formula & symmetry & functional & remark & total magnetic moment per atom [μB per atom] \\
\hline
ErVO4 & I41/amd & r2SCAN & 4f moments left out & 0.00 \\
OTa & Pm-3m & PBEsol & - & 0.00 \\
CdSe5Zn4 & R3m & r2SCAN+rVV10 & - & 0.00 \\
NTi6 & P-31m & r2SCAN & - & 0.00 \\
ThAl2 & P6/mmm & r2SCAN & - & 0.00 \\
Hf2N2S & Immm & r2SCAN & - & 0.00 \\
Ag3Sn2 & Cmce & r2SCAN+rVV10 & - & 0.00 \\
GeO3Sr & P2_1/c & r2SCAN+rVV10 & - & 0.00 \\